DFT results

With r²SCAN, we obtain for monoclinic Nb10SnPb (C2/m) a Sn–neighbour distance averaged over the 14 closest atoms of 3.102 Å and a Pb–neighbour distance averaged over the 14 closest atoms of 3.111 Å.